Calculated properties

Mn2Ba2As2O (C2/m, no. 12); r2SCAN meta-GGA; hole mass (along b): 0.26 m_e; hole mass (along a): 3.3 m_e; hole mass (normal to the ab plane): 7.2 m_e
Gd2Ge2O7 (P41212); r2SCAN meta-GGA; hole mass (in the ab plane): 6.8 m_e; hole mass (along c): 15 m_e